Simulation summary

Formula	System	Theory	Remark	Result
bixbyite indium(III) oxide	nitrogen on the oxygen site, [defect] = 1×10²⁰ cm⁻³, q = -1, ignoring scattering from mobile carriers	PBEsol (partly with r2SCAN force constants) + T-matrix and Boltzmann transport	the same calculation in r2SCAN missed its lab check on dopants that give free carriers; the defect's scattering is probably a little low	mean phonon scattering rate at 0.5 THz due solely to defect-induced IFC changes 0.0036 ns⁻¹; mean phonon scattering rate at 1 THz due solely to defect-induced IFC changes 0.057 ns⁻¹; mean phonon scattering rate at 1.5 THz due solely to defect-induced IFC changes 0.30 ns⁻¹; mean phonon scattering rate at 2 THz due solely to defect-induced IFC changes 1.1 ns⁻¹; mean phonon scattering rate at 3 THz due solely to defect-induced IFC changes 6.3 ns⁻¹; mean phonon scattering rate at 4 THz due solely to defect-induced IFC changes 11 ns⁻¹
MgO:Be (rock salt, 8 Be_Mg in 16 f.u.)	single quasirandom supercell, lattice fixed at its zero-stress parameters, P1 symmetry, a ≤ b ≤ c in pseudocubic notation, single-domain state at 0 K	DFT-LDA	the same calculation in r2SCAN+rVV10 missed its lab check; the rock-salt cell is probably only metastable; the rock-salt cell is far from its ideal form; r2SCAN+rVV10 misses the rise in permittivity seen in real (Be,Mg)O films	mean static relative permittivity 9.08; total (electronic + ionic) dielectric constant along a 9.47; ε$_{b}$(0) 8.60; c-axis static dielectric constant 9.17
alpha-cristobalite SiO$_{2}$ (101) surface carrying 4.9 × 10¹⁴ single silanols/cm²	band of the bend of OH bonded to Si (mixed with the Si-O stretch of OH bonded to Si; motion of the slab's own bonds; 5 modes per cell) at the reacting site after the step O-SiMe3* + Al2Me6 → O-Al2Me5* + SiMe4 (earlier: SiMe3(NMe2) binds at O-H and loses NMe2 as HNMe2), in-plane cell area of 1.6 nm²	r2SCAN+rVV10	not checked against measurements; the product may have lower forms	infrared intensity per cell for polarization perpendicular to the surface 320 km/mol
hydroxylated hexagonal La2O3(0001), with 10.0 OH per nm²	surface O atom (bonded to H and 2 La, and to Al of the adsorbate; 0.2 Å above the adsorbate-free surface's top heavy atom) beside the adsorbed product of the step O-H* + AlCl3 → O-AlCl2* + HCl, coverage 0.83 per nm²	r2SCAN on r2SCAN+rVV10 geometries	one of several forms of this termination; the surface is metastable, as it has a lower form; the product may have lower forms	ground-state Bader charge of O -1.45 e